First-principles data

Ga(tBu)3 adsorbed on bare Cu(111), coverage 0.67 per nm², intact
functional: r2SCAN+rVV10
shortest bond from adsorbate H to surface Cu: 2.06 Å
largest change in C-H bond length on adsorption: 0.014 Å
largest change in Ga-C bond length on adsorption: 0.013 Å
largest change in C-C bond length on adsorption: -0.012 Å